Calculated properties

| Formula | System | Theory | Remark | Ratio of its resistance to that of a Cu line with a 2 nm liner at 10 nm trench width | Ratio of its resistance to that of a Cu line with a 2 nm liner at 20 nm trench width | Ratio of its resistance to that of a Cu line with a 2 nm liner at 50 nm trench width |
|---|---|---|---|---|---|---|
| polycrystalline C11b MoSi2 interconnect line with a 1 nm nonconducting liner | 2:1 depth:width trench, 295 K, diffuse surface scattering, grain length = wire width | r2SCAN + a Boltzmann-Landauer line model | not checked against measurements; some of the line model's inputs missed their lab checks; the comparison may favor copper; the grain boundaries' resistance may depend on the cell; the grain boundaries' resistance may not be converged | 27.4 | 32.2 | 27.6 |
| polycrystalline fcc Rh interconnect line with 1 nm of nonconducting liner | 2:1 depth:width trench, 295 K, diffuse surface scattering, grain length = wire width | r2SCAN + a Boltzmann-Landauer line model | not checked against measurements; some of the line model's inputs missed their lab checks; the comparison may favor copper; the functionals differ widely on the bulk resistivity | 0.758 | 1.23 | 1.81 |
| polycrystalline C11b WSi2 interconnect line with a 1 nm nonconducting liner | 2:1 depth:width trench, 295 K, diffuse surface scattering, grain length = wire width | r2SCAN + a Boltzmann-Landauer line model | not checked against measurements; some of the line model's inputs missed their lab checks; the comparison may favor copper; the grain boundaries' resistance may depend on the cell; the grain boundaries' resistance may not be converged; another form of a grain boundary would change it | 17.4 | 20.5 | 17.7 |